Calculated properties

[r²SCAN molecular dynamics] bare amorphous InGaZnO4, recoil ejection of Ga from the surface, kick along the outward normal to the Ga atom, which has 4 Ga-O bonds to the surface and lies 1.28 Å below the highest atom, 1.16 nm² cell at 0 K, one trajectory after a recoil of 14.85 eV (remark: a learned potential made the glass): mag. moment on the Ga (atomic spheres, 8.45 fs) = 0.00 Bohr magnetons, mag. moment on the Ga (atomic spheres, 17.68 fs) = 0.00 Bohr magnetons, mag. moment on the Ga (atomic spheres, 26.18 fs) = 0.14 Bohr magnetons, mag. moment on the Ga (atomic spheres, 37.6 fs) = 0.22 Bohr magnetons, mag. moment on the Ga (atomic spheres, 50.47 fs) = 0.06 Bohr magnetons, mag. moment on the Ga (atomic spheres, 62.11 fs) = 0.00 Bohr magnetons